Computed values

Within r2SCAN+rVV10, a neutral vacant Te site in rhombohedral Sn$_{3}$GeTe$_{4}$ (R3m) (Te-rich) is found to have an E$_{form}$ of 2.0 eV.
A neutral vacant Cd site in tetragonal InCd$_{3}$HgLiTe$_{2}$Se$_{4}$ (P$\bar{4}$2$_{1}$m) (Cd-rich) was studied in r2SCAN, where its E$_{form}$ equals 3.5 eV.